Computed values

Within ωB97M-V//r2SCAN+rVV10, InMe3 adsorbed on Si(111), with one Cl on each top Si atom (intact molecule, surface coverage 0.87 nm^-2) (remark: not checked against measurements; at best metastable, as a reacted form is lower in r2SCAN+rVV10) is found to have an adsorption energy (negative if bound) of -0.48 eV.
Within RPBE//rev-vdW-DF2, surface-bound Zn(C2H5)(acac) on Ru(0001) (acac: acetylacetonate) (remark: the same calculation in rev-vdW-DF2 missed its lab check) is found to have an adsorption energy (negative if bound) of 0.05 eV and a formation energy (against Zn(s), CH4(g), H2O(g) and H2(g)) of 7.84 eV.
SiHCl3 adsorbed on amorphous SiO2 with 4.1 Si-CH3 per nm² (coverage 0.69 per nm², intact) was studied in r2SCAN+rVV10 (remark: not checked against measurements; one small patch, and a learned potential made the glass), where its adsorption energy (negative if bound) equals -0.44 eV.
tricarbonyl(1,3-cyclohexadiene)ruthenium adsorbed on TiN(111), with a full layer of NH in the places of the next N (intact molecule, surface coverage 1.08 nm^-2) was studied in r2SCAN+rVV10 (remark: not checked against measurements; an idealized termination), where its adsorption energy (negative if bound) equals -0.67 eV.
Within r2SCAN+rVV10, MeOH adsorbed on hydroxylated monoclinic HfO2(001), with 7.6 bridging OH per nm² (intact molecule, surface coverage 0.95 nm^-2) (remark: not checked against measurements) is found to have an adsorption energy (negative if bound) of -1.15 eV.
Within r2SCAN+rVV10, 1,3-diisopropyltriazene adsorbed on hydroxylated α-Al2O3(0001), with 15.3 bridging OH per nm² (intact molecule, surface coverage 0.73 nm^-2) (remark: not checked against measurements) is found to have an adsorption energy (negative if bound) of -1.11 eV.
Within rev-vdW-DF2, MoOI(ads) on O-precovered Mo(110) with an O areal density of 10.7 × 10^14 cm⁻² (periodic surface cell of 1.12 square nanometres) (remark: this method missed its lab check on clean surfaces; the layer rearranges into a higher form than its reference, and a lower one may exist; the layer has a lower arrangement that the search missed) is found to have an adsorption energy (negative if bound) of -4.83 eV and a change in adsorption energy from the clean surface (positive if weaker) of 1.74 eV.